{"formula": "AlMnFe2O6", "sg": "P4/mmm", "case": "at 8 GPa", "xc": "r2SCAN meta-GGA", "magnetization M [μB per atom]": 1.20}
{"formula": "MnTe", "sg": "Cmc2_1", "case": "+1.5% uniaxial strain along [010], other dimensions held", "xc": "vdW-DF2", "magnetization M [μB per atom]": 0.00}